Simulation summary

- VReSi4, (100) film, about 8 Å thick ({001} on the underlying tetragonal axes), with Ge for the outermost Si: vdW-DF-cx density of states within about 0.2 eV of the Fermi level 0.739 states/eV per atom
- TiAu4 (I4/m), (110) surface, 13.6 Å film: GGA-PBE density of states within about 0.2 eV of the Fermi level 0.505 states/eV per atom
- C49 hafnium disilicide (#63), (001) slab, film 7.3 angstroms in thickness: r²SCAN density of states within about 0.2 eV of the Fermi level 0.327 states/eV per atom
- TiVGeSi3 (C2), (100) surface, 8.3 Å film: GGA-PBE density of states within about 0.2 eV of the Fermi level 0.634 states/eV per atom
- anti-CdI2-type tantalum hemicarbide, (101̄0) slab, film 10.7 angstroms in thickness: r²SCAN density of states within about 0.2 eV of the Fermi level 0.560 states/eV per atom
- NbTa₂C₃ (#71), (001) slab, film 9.4 angstroms in thickness: DFT-LDA density of states within about 0.2 eV of the Fermi level 0.399 states/eV per atom
- VO2, (100) film, about 9 Å thick: GGA-PBE density of states within about 0.2 eV of the Fermi level 0.409 states/eV per atom, spin polarisation near the Fermi level 98.01 %, largest spin moment on one atom 1.002 μB
- Al₂Ru₄NbTi (#166), (101̄0) slab, film 6.2 angstroms in thickness: r²SCAN density of states within about 0.2 eV of the Fermi level 0.587 states/eV per atom
- L10 PtCo, (110) slab, film 7.5 angstroms in thickness: GGA-PBEsol density of states within about 0.2 eV of the Fermi level 1.459 states/eV per atom, spin polarisation near the Fermi level -63.84 %, largest spin moment on one atom 1.984 μB
- W₃Ge₂Si₄ (#12), (100) slab, film 6.0 angstroms in thickness: GGA-PBEsol density of states within about 0.2 eV of the Fermi level 0.406 states/eV per atom
- TiRu2Cu (P4/mmm), (110) surface, 8.7 Å film: r²SCAN density of states within about 0.2 eV of the Fermi level 1.060 states/eV per atom
- Fe₃Mn (#187), (112̄0) slab, film 7.3 angstroms in thickness: GGA-PBEsol (remark: doubtful) density of states within about 0.2 eV of the Fermi level 1.970 states/eV per atom